First-principles data

crystal & system & functional & remark & result \\
\hline
OH-terminated amorphous HfO$_2$ (6.7 OH nm⁻²) & reaction Ru(acac)3 → Ru(acac)2* + acac* (Ru(acac)3 = tris(acetylacetonato)ruthenium), 2.39 nm² supercell & r2SCAN+rVV10 & not checked against measurements; one patch of a glass that a learned potential made & E(adsorbed products) − E(separated reactants) -0.92 eV \\
OH-terminated amorphous SiO$_2$ (4.1 OH nm⁻²) & reaction O-H* + Ni(dmap)2 → O-Ni(dmap)* + Hdmap (Ni(dmap)2 = bis(1-dimethylamino-2-propoxo)nickel), 1.45 nm² supercell & rev-vdW-DF2//r2SCAN+rVV10 & not checked against measurements; one patch of a glass that a learned potential made; the slab has a lower form & E(adsorbed products) − E(separated reactants) -1.03 eV; reaction energy from the separated reactants to the separated products 0.06 eV; by-product desorption energy 1.09 eV \\
clean TiN(100) & reaction C2H5S* → C2H5* + S* at a full inhibitor layer of diethyl disulfide (bound by Et2S2 → 2 C2H5S*; 2.8 per nm²), 1.78 nm² supercell & rev-vdW-DF2//r2SCAN+rVV10 & r2SCAN+rVV10 missed its lab check on layers' densities and losses; the products may lie far above their lowest places & reaction energy to the adsorbed products 1.51 eV \\